Computed values

Crystal; Space group; Case; Theory; Remark; Result
amorphous In-Ga-Zn oxide (In:Ga:Zn = 2:1:1); -; "O atom (bonded to 2 In and 1 Zn; 2.79 Å from the defect) at an O vacancy holding one H (charge -1; as H on metal; the missing O was bonded to 1 In, 1 Ga and 1 Zn; nearest metals Ga at 1.5 Å, In at 1.9 Å, Zn at 2.4 Å, Ga at 3.4 Å and Ga at 3.6 Å)"; HSE06 on r2SCAN geometries; "such values missed their lab check; a learned potential made the glass; it may ionize in a larger cell; metals trap two of the electrons, and in HSE06 such forms are almost never as stable as charge +1"; NQCC C_Q for ¹⁷O -4.15 MHz
single Mn adatom on clean InAs(110); -; -; GGA-PBEsol; "the same calculation in r2SCAN+rVV10 missed its lab check on barriers; the adatom is metastable, as it's lower once it enters or rearranges the surface; it may sink or react before it hops"; "minimum activation energy for surface diffusion by hopping 0.427 eV; hopping diffusion barrier along the second easiest direction 1.263 eV"
aqueous HF etch reaction that breaks the In-O bond of [In(OH)3-OSi(OH)3]⁻ (In-silicate model cluster); -; 3 further explicit waters, etchant at 1 mol/L, an alternative to the lowest path found, a path on which the metal first binds the new group; ωB97M-V/C-PCM//B3LYP-D4; "this method missed its lab check; the metal has fewer neighbors than in many solids, so may react far more easily than its film; the metal may hold too few waters; ωB97M-V's barriers on metals are below measured ones; forms with a further bridge, which can be much lower, were left out"; Gibbs energy of activation at 25 °C taken as the largest increase from the reactants or any preceding minimum 39.9 kJ/mol
Ir(EtCp)(cod) adsorbed on Ir(211) precovered with 1.1 (EtCp) per nm²; -; 1.82 nm² cell, cod: 1,5-cyclooctadiene; optB88-vdW//rev-vdW-DF2; "the same calculation in rev-vdW-DF2 missed its lab check on clean surfaces; the layer rearranges into a higher form than its reference, and a lower one may exist; an adsorbate's ring lies on the surface, and has nearly left its metal; the search may have missed a lower arrangement of the layer"; "adsorption energy, with more negative values meaning stronger binding -3.56 eV; ΔΔE_ads vs. clean surface (positive = weaker binding) 0.60 eV"
amorphous In-Zn oxide (In:Zn = 1:5); -; O atom (neighbours Zn at 1.91 Å (which has 4 O), Zn at 1.96 Å (4 O), Zn at 2.01 Å (4 O), Zn at 2.24 Å (4 O)), defect-free, quenched sample 4, 1 eV broadening, energy scale calibrated to ZnO's measured peak; r2SCAN with a full core hole; "not checked against measurements; a learned potential made the glass"; "O K-edge XANES peak height (absolute cross section, peak 1 of 3) 0.98 Mb; σ_abs at O K-edge peak 2 of 3 0.40 Mb; σ_peak (O K-edge XAS, peak 3 of 3) 0.39 Mb"
Si(100)-(2×1):F with one F per dimer atom; -; "etch step (*Si)2(*SiF)SiF + F2(g) → (*Si)(*SiF)SiF2 + *SiF (F2 breaking the Si-Si back bond; doped with P; P in place of a subsurface Si, two bonds from the site), 1.18 nm² cell"; HSE06-D3(BJ)//r2SCAN+rVV10; "a state is metallic, and so sensitive to the k-mesh; its electronic state is in doubt; its k-points omit Γ, so the gap may be too wide"; calculated thin-slab energy gap before the reaction step, taking surface states into account 0.00 eV
amorphous 1:1:2 indium-gallium-zinc oxide; -; "Zn atom (bonded to 4 O; 2.77 Å from the defect) at an O vacancy holding two H (charge +2; as one H on metal and a hydroxyl; the missing O was bonded to 1 Ga and 2 Zn; nearest metals Ga at 1.9 Å, Zn at 2.0 Å, Zn at 2.5 Å, Ga at 3.3 Å and Zn at 3.4 Å)"; r2SCAN meta-GGA; "such values missed their lab check; a learned potential made the glass"; "⁶⁷Zn quadrupole coupling C_Q (eQV_zz/h) 29.4 MHz; electric-field-gradient (EFG) asymmetry η 0.33"
α-quartz silica; -; B replacing Si adjacent to Ge replacing Si (BSi–GeSi), net spin 1 μB at charge -2 and 0 μB at charge -3, in a metastable form at charge -3; HSE06 hybrid DFT; "one charge is never the lowest (negative U); the pair isn't bound at some charges; an unsure charge correction; one vibration describes it poorly; such barriers missed their lab check, and real ones can be far lower"; "classical activation energy for electron capture at charge -2, from the CC diagram 0.48 eV; Marcus barrier for electron capture in charge state -2 0.22 eV"
monoclinic ZrO2; P21/c; Mg on Zr's site next to Ta on Zr's site, charge -2, spin 1/2, about C1 symmetry, nucleus: Zr with 7 O at 1.98 to 2.37 Å, 3.87 Å from the atom with the most spin; PBEsol on HSE06 geometries; not checked against measurements; ⁹¹Zr nuclear quadrupole coupling constant (NQCC) -31.9 MHz
N-doped ZnTe (F-43m, 6.25% of Te sites substituted, 1.1×10²¹ cm⁻³); -; periodic array of neutral dopants, at the undoped r2SCAN+rVV10 lattice, site symmetry -43m; r2SCAN meta-GGA; not checked against measurements; "mean bond distance between the nitrogen atom and its first neighbours 1.988 Å; distance of N from the ideal lattice position 0.00 Å; average bond length of the replaced host atom before doping 2.633 Å"
2H-WSe2 (P63/mmc) with Si on 2.08% of the Se sites (6.7×10²⁰ cm⁻³); -; bulk layered crystal, periodic array of neutral dopants, at the undoped r2SCAN+rVV10 lattice, no spin-orbit coupling; HSE06 on r2SCAN+rVV10 geometries; not checked against measurements; "calculated centroid of the Si p-derived gap state above the VBM 1.09 eV; calculated lowest energy of the Si-derived p level in the gap, relative to the valence band maximum 1.07 eV; calculated upper edge of the Si p gap level relative to the VBM 1.16 eV; degree of filling of the silicon p level in the forbidden gap 0.0 %; Si localization of the in-gap Si-p level 27 %"
alpha-aluminum oxide; -; Ni replacing Al (NiAl), net spin 0 μB at charge +1 and 1 μB at charge 0; HISS; such values missed their lab check; "relaxation energy in charge state +1, from the equilibrium geometry of charge state 0 1.25 eV; Huang–Rhys factor S for relaxation in charge state +1 from the geometry of charge state 0 16; 1D effective phonon energy ħΩ, charge +1, +1/0 CCD 69 meV; relaxation energy in charge state 0, from the equilibrium geometry of charge state +1 1.33 eV; Huang–Rhys factor S for relaxation in charge state 0 from the geometry of charge state +1 17; 1D effective phonon energy ħΩ, charge 0, +1/0 CCD 69 meV"
aminated monoclinic HfO2(001) with 3.8 × 10¹⁴ cm⁻² bridging NH2 and 3.8 × 10¹⁴ cm⁻² bridging OH; -; "surface Hf atom (bonded to 5 O and N, and to F of the adsorbate; 1.2 Å below the adsorbate-free surface's top heavy atom) beside reacted HF (split into F (on Hf) and H (on N)), coverage 0.95 per nm²"; r2SCAN on r2SCAN+rVV10 geometries; "the surface is metastable, as it has a lower form; other products may be lower"; "ground-state Bader charge of Hf 2.63 e; Bader charge of Hf with the core hole (hole charge included) 2.79 e"
wurtzite gallium nitride; -; As replacing N adjacent to As replacing N (AsN–AsN), net spin 1 μB at charge +1 and 0 μB at charge 0; r2SCAN + one-dimensional multiphonon theory with HSE06 coupling; "other routes probably dominate; such values missed their lab check badly, and real capture can be far faster"; direct multiphonon-emission cross section for conduction-band electron capture at 300 K, q = +1 2.2e-21 cm²
tantalum carbide; Fm-3m; interstitial I diffusion, at rest I takes a site of C and pushes that atom out, under 1 bar of I2, as if the solution stayed dilute and no compound formed; PBEsol + harmonic transition-state theory on rescaled r2SCAN geometries and vibrations; "not checked against measurements; the small cell strains the interstitial, raising its energy; the small cell strains the saddle, raising its energy; a lower path may have been missed"; "log₁₀[Φ/(atoms m⁻¹ s⁻¹)] at 100 °C -240.7; log₁₀[Φ/(atoms m⁻¹ s⁻¹)] at 400 °C -125.7; log₁₀[Φ/(atoms m⁻¹ s⁻¹)] at 800 °C -72.3"
amorphous 2:3:1 indium-gallium-zinc oxide; -; O atom (bonded to 2 Ga and 1 Zn at 1.83 to 1.98 Å), defect-free, quenched sample 5; r2SCAN meta-GGA; "such values missed their lab check; a learned potential made the glass"; "NQCC C_Q for ¹⁷O 6.11 MHz; electric-field-gradient (EFG) asymmetry η 0.27"